First-principles data

| compound | space group | case | method | remark | result |
|---|---|---|---|---|---|
| zirconium carbide ZrC | Fm3̄m | Mn at an interstitial site (Mnᵢ) | r2SCAN meta-GGA | - | net Bader charge of manganese 0.67 e; magnetic moment on the Mn atom 2.46 μ_B; trace of the relaxation volume tensor 18.1 Å^3; minimum Mn-C distance 1.97 angstrom; minimum Mn-Zr distance 2.38 angstrom |
| extra Mn atom in organosilicate low-k glass (SiCOH) with one methyl group bonded to each Si | - | charge state +1, ground-state site in each structural model, averaged over models | r2SCAN meta-GGA | the glass is a bond-switching model | Mn Bader charge 0.90 e; net spin moment 6 μ_B |